First-principles data

BiInZr (P4/nmm) by r2SCAN+rVV10 (remark: metallic, and in good metals electrons carry most of the heat) -> ratio of bulk to shear moduli (K/G) 1.65, longitudinal wave velocity 3.51 km s⁻¹, transverse sound velocity 2.03 km s⁻¹, Debye sound velocity vD 2.25 km s⁻¹, TD 228 K, minimal lattice thermal conductivity (k_min) 0.48 W/(m K)
MgAl4 (Immm) by r2SCAN (remark: metallic, and in good metals electrons carry most of the heat) -> ratio of bulk to shear moduli (K/G) 2.18, longitudinal wave velocity 6.82 km s⁻¹, transverse sound velocity 3.64 km s⁻¹, Debye sound velocity vD 4.07 km s⁻¹, TD 470 K, minimal lattice thermal conductivity (k_min) 1.2 W/(m K)
Cr₂BiYO₆ (R3) by r2SCAN+U -> ratio of bulk to shear moduli (K/G) 1.85, longitudinal wave velocity 6.12 km s⁻¹, transverse sound velocity 3.43 km s⁻¹, Debye sound velocity vD 3.82 km s⁻¹, TD 504 K, minimal lattice thermal conductivity (k_min) 1.4 W/(m K)
Ru₂NiZrB (P4/mmm) by r2SCAN (remark: metallic, and in good metals electrons carry most of the heat) -> ratio of bulk to shear moduli (K/G) 1.96, longitudinal wave velocity 6.53 km s⁻¹, transverse sound velocity 3.60 km s⁻¹, Debye sound velocity vD 4.01 km s⁻¹, TD 506 K, minimal lattice thermal conductivity (k_min) 1.4 W/(m K)